BiN2F5 (space group Immm), on the lattice of SbN2F5 by rev-vdW-DF2 -> calculated band gap 2.23 eV
TiTaCu₅Pt (space group Pmm2, orthorhombic), -2.4% (001) biaxial strain by HISS -> calculated band gap 0.00 eV